the gas-phase reaction SiH2I2 + HF → SiH2FI + HI
functional: transition-state theory on ωB97M-V//PBE0-D3(BJ)
remark: not checked against measurements; the barrier from the reactants' complex may be much higher
log10 of the rate per molecule in s⁻¹ under 100 Pa of the co-reactant (200 °C): -7.8
log10 of the rate per molecule in s⁻¹ under 100 Pa of the co-reactant (300 °C): -5.9
log10 of the rate per molecule in s⁻¹ under 100 Pa of the co-reactant (400 °C): -4.5

CHC/Ir(211), 1.09 nm² cell
functional: optB88-vdW//rev-vdW-DF2
remark: at best metastable in rev-vdW-DF2
mean formation energy per adsorbate (10.1 per nm², against CH4(g) and H2(g)): 3.00 eV

reaction Cu(iPr-amd)* → Cu* + iPr-amd* on Al-terminated θ-CuAl2(001) precovered with 6.6 CH3 per nm², 1.83 nm² cell, iPr-amd: N,N'-diisopropylacetamidinate
functional: harmonic transition-state theory on rev-vdW-DF2
remark: this method missed its lab check on clean surfaces' barriers; the surface itself rearranges; the layer rearranges into a higher form than its reference, and a lower one may exist; may be too fast, as any rise to the separated fragments isn't counted
log10 of the forward rate constant in s⁻¹ (200 °C): -0.6
log10 of the forward rate constant in s⁻¹ (300 °C): 1.8
log10 of the forward rate constant in s⁻¹ (400 °C): 3.4
log10 of the reaction probability per collision from the gas (300 °C, if the layer doesn't block it): 0.0

amorphous InGaZnO4 (a-InGaZnO4), O atom (bonded to 3 Ga; 3.52 Å from the defect) at an O vacancy holding one H (charge -1; as H on metal; the missing O was bonded to 2 Ga and 1 Zn; nearest metals Zn at 1.6 Å, Ga at 1.8 Å, Ga at 1.9 Å, Zn at 3.2 Å and In at 3.3 Å)
functional: r²SCAN
remark: not checked against measurements; a learned potential made the glass; it may ionize in a larger cell; metals trap two of the electrons, and in HSE06 such forms are almost never as stable as charge +1; without the cell's charged background, about 0.2 eV higher per unit of positive charge; with the core hole its sign may differ
initial-state O 1s binding-energy shift (relative to its element's mean in the defect-free film): 0.42 eV
initial-state O 1s binding-energy shift (relative to the same atom without the defect): -0.04 eV